Computed values

We ran PET-MAD (a learned potential) on oxygen on Y(0001) at -3% strain and found that its adsorption energy of oxygen at a coverage of 1/4 ML is -7.23 eV, its energy of adsorption of additional oxygen from 1/4 up to 1/2 monolayer coverage is -7.09 eV, its energy of adsorption of additional oxygen from 1/2 up to 1 monolayer coverage is -7.34 eV and its O–surface stretching frequency at 1/4 ML is 367 1/cm. We ran the mean of r2SCAN and BEEF-vdW on O/Cu(111) (ε = +5.58%) and found that its adsorption energy of oxygen at a coverage of 1/4 ML is -1.81 eV, its energy of adsorption of additional oxygen from 1/4 up to 1/2 monolayer coverage is -0.704 eV, its energy of adsorption of additional oxygen from 1/2 up to 1 monolayer coverage is 0.705 eV, its work function at 1/4 ML relative to the clean surface is 1 eV and its energy of interchanging the first and second layers of the O-covered surface is 0.00 eV atom⁻¹. We ran r2SCAN (our DFT code, four layers) on oxygen on Pt(111) at -2.7% strain and found that its adsorption energy of oxygen at a coverage of 1/4 ML is -0.934 eV and its energy of adsorption of additional oxygen from 1/4 up to 1/2 monolayer coverage is -0.597 eV. We ran PET-MAD (a learned potential) on O/V(1 ML)/Pt/Pd(111) and found that its adsorption energy of oxygen at a coverage of 1/4 ML is -6.47 eV, its energy of adsorption of additional oxygen from 1/4 up to 1/2 monolayer coverage is -6.19 eV, its energy of adsorption of additional oxygen from 1/2 up to 1 monolayer coverage is -5.28 eV and its O–surface stretching frequency at 1/4 ML is 494 1/cm. We ran BEEF-vdW (VASP, free layers: 2, layers: 4) on O/V(110) (ε = +1%) and found that its adsorption energy of oxygen at a coverage of 1/4 ML is -4.93 eV and its work function at 1/4 ML relative to the clean surface is -0.04 eV. We ran PET-MAD (a learned potential) on oxygen on Ir(111) at -4.5% strain and found that its adsorption energy of oxygen at a coverage of 1/4 ML is -2.61 eV, its energy of adsorption of additional oxygen from 1/4 up to 1/2 monolayer coverage is -2.13 eV, its energy of adsorption of additional oxygen from 1/2 up to 1 monolayer coverage is -0.445 eV and its O–surface stretching frequency at 1/4 ML is 563 1/cm. We ran r2SCAN (our DFT code) on O/Ti(1 ML)/Au(111) and found that its adsorption energy of oxygen at a coverage of 1/4 ML is -6.62 eV and its work function at 1/4 ML relative to the clean surface is 0.02 eV. We ran PET-MAD (a learned potential) on O/Re(0001) (ε = -4%) and found that its adsorption energy of oxygen at a coverage of 1/4 ML is -4.51 eV, its energy of adsorption of additional oxygen from 1/4 up to 1/2 monolayer coverage is -4.37 eV, its energy of adsorption of additional oxygen from 1/2 up to 1 monolayer coverage is -3.67 eV and its O–surface stretching frequency at 1/4 ML is 572 1/cm. We ran PET-MAD (a learned potential) on oxygen on a monolayer of Ru on Ag on Ru(0001) and found that its adsorption energy of oxygen at a coverage of 1/4 ML is -3.88 eV, its energy of adsorption of additional oxygen from 1/4 up to 1/2 monolayer coverage is -3.74 eV, its energy of adsorption of additional oxygen from 1/2 up to 1 monolayer coverage is -2.87 eV and its O–surface stretching frequency at 1/4 ML is 503 1/cm. When oxygen on a monolayer of Pt on Ag on Pt(111) at +3.5% strain is calculated with PET-MAD (a learned potential), the adsorption energy of oxygen at a coverage of 1/4 ML is -2.56 eV, the energy of adsorption of additional oxygen from 1/4 up to 1/2 monolayer coverage is -1.61 eV, the energy of adsorption of additional oxygen from 1/2 up to 1 monolayer coverage is -0.213 eV and the O–surface stretching frequency at 1/4 ML is 380 1/cm. When O on the Ru(0001)-supported Pt monolayer with an interlayer of Ir (slab strained by +3.5%) is calculated with BEEF-vdW (Quantum ESPRESSO), the adsorption energy of oxygen at a coverage of 1/4 ML is -0.824 eV, the energy of adsorption of additional oxygen from 1/4 up to 1/2 monolayer coverage is -0.351 eV, the energy of adsorption of additional oxygen from 1/2 up to 1 monolayer coverage is 0.38 eV and the O–surface stretching frequency at 1/4 ML is 417 1/cm. When atomic oxygen on the Hf(0001) surface is calculated with BEEF-vdW (VASP), the adsorption energy of oxygen at a coverage of 1/4 ML is -5.89 eV, the energy of adsorption of additional oxygen from 1/4 up to 1/2 monolayer coverage is -5.76 eV, the energy of adsorption of additional oxygen from 1/2 up to 1 monolayer coverage is -5.24 eV, the work function at 1/4 ML relative to the clean surface is -0.13 eV and the O–surface stretching frequency at 1/4 ML is 427 1/cm. We ran PET-MAD (a learned potential) on oxygen on a monolayer of W on Nb(110) at -2.5% strain and found that its adsorption energy of oxygen at a coverage of 1/4 ML is -5.28 eV, its energy of adsorption of additional oxygen from 1/4 up to 1/2 monolayer coverage is -5.07 eV, its energy of adsorption of additional oxygen from 1/2 up to 1 monolayer coverage is -4.37 eV and its O–surface stretching frequency at 1/4 ML is 486 1/cm. We ran HSE06 (VASP) on O/Au(111) (ε = +2%) and found that its adsorption energy of oxygen at a coverage of 1/4 ML is 0.275 eV and its work function at 1/4 ML relative to the clean surface is 0.72 eV. When oxygen on a monolayer of Mo on Fe on Mo(110) at -4.5% strain is calculated with PET-MAD (a learned potential), the adsorption energy of oxygen at a coverage of 1/4 ML is -5.75 eV, the energy of adsorption of additional oxygen from 1/4 up to 1/2 monolayer coverage is -4.59 eV, the energy of adsorption of additional oxygen from 1/2 up to 1 monolayer coverage is -4.02 eV and the O–surface stretching frequency at 1/4 ML is 536 1/cm. We ran PET-MAD (a learned potential) on oxygen on Ni(111) at +1% strain and found that its adsorption energy of oxygen at a coverage of 1/4 ML is -3.64 eV, its energy of adsorption of additional oxygen from 1/4 up to 1/2 monolayer coverage is -2.71 eV, its energy of adsorption of additional oxygen from 1/2 up to 1 monolayer coverage is -0.985 eV and its O–surface stretching frequency at 1/4 ML is 533 1/cm.